{"formula": "Ir3Pd", "sg": "Pmmn", "xc": "DFT (PBEsol)", "average volume per atom [Å³/atom]": 14.2}
{"formula": "NbRu5PtAl5", "sg": "I-4m2", "xc": "r2SCAN+rVV10", "formation enthalpy [eV per atom]": -0.83}
{"formula": "PdNi3GeSi3", "sg": "R3", "case": "uniaxially strained by +2% along [11-20]", "xc": "N12", "density of states N(E) averaged over approximately EF ± 0.2 eV [states/eV per atom]": 0.345}
{"formula": "AuAgNi6In4", "sg": "P3m1", "xc": "MACE-MPA-0 (machine-learned potential)", "remark": "without LO-TO splitting", "highest Γ-point phonon frequency [cm^-1]": 206}